beta-Si3N4 in P63/m, interstitial O, charge 0, atom: N with 1 O at 1.52 Å and 3 Si at 1.78 to 1.87 Å, 1.5 Å from the defect
functional: r2SCAN meta-GGA
QTAIM atomic charge of N in the ground state: -1.56 e
Δq<sub>Bader</sub>(N) relative to the pristine bulk: 0.75 e

amorphous In-Ga-Zn oxide (In:Ga:Zn = 1:3:6), O atom (neighbours Ga at 1.86 Å (which has 4 O), Ga at 1.98 Å (4 O), Zn at 2.06 Å (4 O), Zn at 2.08 Å (4 O); 3.01 Å from the defect) at an O vacancy (charge 0; the missing O was bonded to 2 Ga and 1 Zn; nearest metals Ga at 1.3 Å, Ga at 1.7 Å, Zn at 2.3 Å, Ga at 3.1 Å and Zn at 3.1 Å)
functional: r2SCAN ΔSCF
remark: not checked against measurements; a learned potential made the glass
XPS chemical shift ΔE<sub>b</sub> of the O 1s level relative to its mean in the defect-free film: 1.26 eV